Calculated properties

Compound	Space group	Method	Remark	Mean Fermi velocity [10⁵ m/s]
GaC	P63/mmc	BLYP	doubtful	6.588
L12 Ni3Fe	#221	PBEsol	doubtful	2.883
orthorhombic TaNbP2	#25	rev-vdW-DF2	doubtful	3.174
CuAlO2	R3m	PW91	-	1.339